Formula	Symmetry	System	Method	Remark	Result
MoN	Pnma	S migration by the interstitial mechanism, at rest S takes a site of N and pushes that atom out	r2SCAN	not checked against measurements; the small cell strains the interstitial, raising its energy; the barrier along one axis is at rougher settings; a lower path may have been missed	migration energy Em along [010] excluding zero-point energy 4.55 eV; Em along [010] (with ZPE) 4.52 eV
rhodium silicide (RhSi)	No. 62	S_i diffusion, on the way S takes a site of Si and pushes that atom out	RPBE on rescaled r2SCAN geometries	not checked against measurements	migration energy Em along [010] excluding zero-point energy 1.12 eV; Em along [010] (incl. r2SCAN ZPE) 1.08 eV